[DFT-r2SCAN] AlN, vacancy–B defect pair (v_Al–B_Al), charge -1, C1 symmetry: bond length B-N (the shortest at the defect) = 1.586 Å, net spin moment = 2 μB